* Si(111) with one F on each top Si atom, etch step (*Si)SiF3 + F2(g) → *SiF + SiF4(g) (F2 breaking the last Si-Si back bond; once the site has reacted with 2 F2), simulation cell with a 1.15 nm² cross-section parallel to the surface: r²SCAN+rVV10 (remark: not checked against measurements; an adsorbed atom starts beneath the surface) E$_{ads}$ before reaction (negative = bound) -0.10 eV, lowest reaction energy found among the sites, separated reactants to separated products -8.26 eV
* Ti$_{3}$AlC(001)/a-HfO$_{2}$/Ti$_{3}$AlC(001) stack, Al atom (bonded to 1 O at 2.01 Å and 8 Ti at 2.74 to 3.12 Å; in the electrode's outer plane) in a stack: PBEsol ΔSCF on r²SCAN geometries (remark: atoms' shifts narrowly missed their lab check; one small model of the interface; the stack's own moments are left out; the frozen core made Al's shifts 12% off in test molecules) Al 2p core-level shift relative to the mean binding energy inside the electrode 0.37 eV, ΔE$_{B}$(Al 2p, initial state) relative to the electrode interior mean 0.35 eV, Al 2p final-state shift (screening part only) relative to the electrode-interior mean 0.02 eV
* YNi2B2C (space group I4/mmm), r2SCAN structure: r²SCAN + Boltzmann transport with a constant mean free path (remark: not checked against measurements) orbital MR (B ⊥ I, Bλ = 100 T nm, three-axis average) 1.4 %, orbital MR (B ⊥ I, Bλ = 1000 T nm, three-axis average) 31 %, orbital Δρ$_{∥}$/ρ$_{0}$ averaged over three axes at Bℓ = 100 T·nm 0.58 %, orbital Δρ$_{∥}$/ρ$_{0}$ averaged over three axes at Bℓ = 1000 T·nm 15 %
* deposition of solid Mo from gaseous Mo(C$_{6}$H$_{6}$)$_{2}$ and N$_{2}$H$_{4}$ by Mo(C$_{6}$H$_{6}$)$_{2}$ + 6 N$_{2}$H$_{4}$ → Mo + 12 HCN + 12 H$_{2}$, with all other species gaseous: ωB97M(2) with measured sublimation enthalpies (remark: the same calculation in ωB97M-V missed its lab check) enthalpy change of the reaction at 298 K 7.90 eV
* a single Ru adatom on Ru(0001) with Pt in a quarter of its top layer: RPBE (remark: not checked against measurements; the added element's arrangement is assumed) hopping barrier along the easiest diffusion direction 1.003 eV
* free-standing HfO$_{2}$ slab (parent phase: polar orthorhombic Pca21, orientation: (101), cation layers: 8), polar axis along c, 1×2 cell, OH⁻ added to the positive face and H⁺ to the negative face, 3 of each per 73 Å² cell: r²SCAN+rVV10 (remark: not checked against measurements) relative change in interlayer spacing from the bulk value for cation layers 7 and 8 (layer 1 at the positive face of the polarisation) -5.9 %
* CH$_{3}$CCH adsorbed on the Al-terminated Al$_{3}$Ta(110) surface: detailed balance with unit sticking on optB88-vdW//rev-vdW-DF2 (remark: the same calculation in rev-vdW-DF2 missed its lab check on binding energies) log10 of the desorption rate constant in s⁻¹ at 200 °C 0.2, log10 of the desorption rate constant in s⁻¹ at 300 °C 3.1, log10 of the desorption rate constant in s⁻¹ at 400 °C 5.2
* gaseous CoOCp(CO): r²SCAN-D4//ωB97X-D3(BJ) (remark: the singlet is spin-contaminated, so the true gap may be twice this; a species has a lower, rearranged form) relative energy of the singlet (triplet taken as zero) 31.0 kJ/mol